Q: What does PET-OMat-S (machine-learned potential) give for Fe4Co4PtNi(010) in Amm2 (5.4 Å film)?
A: The surface energy is 2.37 J/m2.

Task: estimate the rSCAN result for RbHgBr3(001) in C2/m (10.2 Å film) (remark: doubtful: it includes the strain energy of another functional's geometry).
Answer: surface energy 0.07 J/m2

Task: estimate the PET-OMat-S (machine-learned potential) result for Rh3In(100) in I4/mmm (7.9 Å film).
Answer: surface energy 1.73 J/m2

Q: What does rev-vdW-DF2 give for La4AsTe3(10-10) in R-3m (3.8 Å film) (remark: doubtful: it includes the strain energy of another functional's geometry)?
A: The surface energy is 0.97 J/m2.

Q: What does HSE06 hybrid DFT give for CdHgTe2(110) in I-42d (11.5 Å film)?
A: The surface energy is 0.18 J/m2.

Task: estimate the HSE06 hybrid DFT result for NaYTl2Cl6(11-20) in R-3 (7.5 Å film).
Answer: surface energy 0.21 J/m2

Q: What does r2SCAN+D3(BJ) give for YbSn3(111) in Pm-3m (8.0 Å film) (remark: doubtful: it includes the strain energy of another functional's geometry)?
A: The surface energy is 0.73 J/m2.

Q: What does HSE06 hybrid DFT give for the (010) surface of InGa4NAs4 in Cm (5.9 Å film) (remark: doubtful: it includes the strain energy of another functional's geometry)?
A: The surface energy is 0.56 J/m2.

Task: estimate the DFT (PBEsol) result for K3Cl2I(11-20) in P-3m1 (9.2 Å film).
Answer: surface energy 0.22 J/m2

Task: estimate the HSE06 hybrid DFT result for Ba2CuO4(001) in I4/mmm (6.4 Å film) (remark: doubtful: it includes the strain energy of another functional's geometry).
Answer: surface energy 0.32 J/m2

Task: estimate the PET-OMat-S (machine-learned potential) result for HfNiGe(010) in Pnma (5.7 Å film).
Answer: surface energy 1.96 J/m2

Task: estimate the r2SCAN+SOC result for the (010) surface of PdAu2Sn2Sb2 in C2/m (10.6 Å film) (remark: doubtful: it includes the strain energy of another functional's geometry).
Answer: surface energy 0.74 J/m2